{"compound": "orthorhombic La2Pd4AgSb3", "space_group": "C222, No. 21", "system": "antimony-site tin (Sn_Sb) (5-fold site), on 1 of 9 sublattice sites", "method": "PBEsol", "DOS within ~0.4 eV of EF [states/eV per atom]": 0.457}
{"compound": "tetragonal ScRh2CoB", "space_group": "P4/mmm, No. 123", "system": "neutral scandium-on-cobalt antisite (Sc_Co), calculated in a cell of 30 atoms", "method": "PBEsol", "DOS within ~0.4 eV of EF [states/eV per atom]": 0.497, "DOS spin polarization near EF [%]": -24.51, "net spin magnetic moment per cell [μB]": 1.838, "maximum site-projected spin moment [μB]": 0.493}
{"compound": "tetragonal ZrTi2AgN", "space_group": "P4/mmm, No. 123", "system": "neutral titanium vacancy (V_Ti), calculated in a cell of 30 atoms", "method": "HSEsol", "DOS within ~0.4 eV of EF [states/eV per atom]": 0.529}
{"compound": "GdRu4Sn6", "space_group": "I-42m", "method": "HSE06", "DOS within ~0.4 eV of EF [states/eV per atom]": 0.445, "DOS spin polarization near EF [%]": -2.31, "maximum site-projected spin moment [μB]": 7.137}
{"compound": "orthorhombic Co2PdNi5", "space_group": "Pbam, No. 55", "system": "neutral palladium vacancy (V_Pd), calculated in a cell of 32 atoms", "method": "r2SCAN", "DOS within ~0.4 eV of EF [states/eV per atom]": 1.086, "DOS spin polarization near EF [%]": -74.79, "net spin magnetic moment per cell [μB]": 32.09, "maximum site-projected spin moment [μB]": 2.147}
{"compound": "As8Te3", "space_group": "C2/m", "method": "HSE03", "remark": "doubtful: the average over energy may be far from the value at the Fermi level itself, and can even change the other way", "DOS within ~0.4 eV of EF [states/eV per atom]": 0.153}
{"compound": "cubic HfPtNi4", "space_group": "F-43m, No. 216", "system": "nickel-site palladium (Pd_Ni), on 1 of 16 sublattice sites", "method": "LDA", "DOS within ~0.4 eV of EF [states/eV per atom]": 1.129}
{"compound": "tetragonal Ca2Pt4NiGe3", "space_group": "P-4m2, No. 115", "system": "neutral calcium vacancy (V_Ca), calculated in a cell of 30 atoms", "method": "r2SCAN+SOC", "DOS within ~0.4 eV of EF [states/eV per atom]": 0.613}
{"compound": "tetragonal TiZnIn2", "space_group": "P4/mmm, No. 123", "system": "zinc-site gold (Au_Zn), on 1 of 8 sublattice sites", "method": "LDA", "DOS within ~0.4 eV of EF [states/eV per atom]": 0.422}
{"compound": "SrPdSn3", "space_group": "I4mm", "system": "neutral Sn-on-Pd antisite, 25-atom cell", "method": "PBEsol", "DOS within ~0.4 eV of EF [states/eV per atom]": 0.356}
{"compound": "monoclinic La3Ru2Sn7", "space_group": "P2/m, No. 10", "system": "tin-site indium (In_Sn) (site 3 of 4), on 1 of 14 sublattice sites", "method": "r2SCAN", "DOS within ~0.4 eV of EF [states/eV per atom]": 0.599}
{"compound": "orthorhombic Sc6GaZn", "space_group": "Amm2, No. 38", "method": "GAM", "DOS within ~0.4 eV of EF [states/eV per atom]": 1.343}